Simulation summary

Task: estimate the r2SCAN result for a-Si<sub>0.73</sub>Mg<sub>0.27</sub>O<sub>0.34</sub>N<sub>0.93</sub> (remark: a learned potential made the glass).
Answer: static dielectric constant 9.67

Q: What does r2SCAN give for amorphous Ge25Sb25Se50 (remark: a learned potential made the glass)?
A: The static dielectric constant is 23.5.

Q: What does r2SCAN give for a-Ta<sub>2</sub>O<sub>5</sub>-BaO-Sc<sub>2</sub>O<sub>3</sub>-SiO<sub>2</sub> (molar ratio 39.1:37.6:11.3:12) (remark: a learned potential made the glass)?
A: The static dielectric constant is 15.8.

Q: What does r2SCAN give for a-Hf<sub>0.59</sub>Si<sub>0.23</sub>Y<sub>0.18</sub>O<sub>1.3</sub>N<sub>0.41</sub> (remark: a learned potential made the glass)?
A: The static dielectric constant is 17.0.